Simulation summary

Within DFT-r2SCAN, K1 P2 S6 Sb1 (P21, monoclinic) is found to have a NN P–S separation of 1.96 angstrom, a NN Sb–S separation of 2.55 angstrom and a NN K–S separation of 3.26 angstrom. Within DFT-r2SCAN, B4 H16 K1 Yb1 (C2/c, monoclinic) is found to have a NN B–H separation of 1.20 angstrom, a NN Yb–H separation of 2.23 angstrom and a NN K–H separation of 2.67 angstrom. As1 In1 S3 (Cmc21, orthorhombic) was studied in r²SCAN+rVV10, where its NN As–S separation equals 2.31 angstrom and its NN In–S separation equals 2.60 angstrom. Ga3 Ru1 Y1 (Pm-3m, cubic) was studied in DFT-r2SCAN, where its NN Ru–Ga separation equals 2.65 angstrom and its NN Y–Ga separation equals 2.95 angstrom. Within DFT-r2SCAN, Ag2 Ga1 In1 O4 (P-3m1, trigonal) is found to have a NN Ga–O separation of 2.04 angstrom, a NN Ag–O separation of 2.09 angstrom and a NN In–O separation of 2.14 angstrom. Within DFT-r2SCAN, Ga4 Mn1 S8 Zn1 (P-4, tetragonal) is found to have a NN Ga–S separation of 2.28 angstrom, a NN Zn–S separation of 2.35 angstrom and a NN Mn–S separation of 2.40 angstrom. Within DFT-r2SCAN, Ba1 N2 Ti1 (P4/nmm, tetragonal) is found to have a NN Ti–N separation of 1.81 angstrom and a NN Ba–N separation of 2.83 angstrom. BaYFe4O7 (C2) was studied in r²SCAN+U, where its NN Fe–O separation equals 1.89 angstrom, its NN Y–O separation equals 2.23 angstrom and its NN Ba–O separation equals 2.75 angstrom.